We ran r2SCAN meta-GGA on Fe1 Ir2 Si1 [Cmcm, #63] and found that its DOS at the Fermi level (SOC included) is 0.46 per eV per atom and its cohesion energy calculated with SO coupling is 5.88 eV per atom.
We ran r2SCAN meta-GGA on Ag2 Au1 Ga1 [P4/mmm, #123] and found that its DOS at the Fermi level (SOC included) is 0.30 per eV per atom.
We ran r2SCAN meta-GGA on Sc6 Se3 Si2 Sn1 [C2/m, #12] and found that its DOS at the Fermi level (SOC included) is 0.23 per eV per atom.
When Bi2 Ga2 Sn1 [P4/mbm, #127] is calculated with r²SCAN+rVV10, the DOS at the Fermi level (SOC included) is 0.50 per eV per atom.